HSE06 predicts that Sr2Ir3PtGa4 (space group P-4m2) has a DOS within ~0.4 eV of E_F of 0.294 states/eV per atom.
PBEsol gives Se on the N site in Zn3Hf3N (space group Fd-3m) (1 in 4) a DOS within ~0.4 eV of E_F of 0.563 states/eV per atom.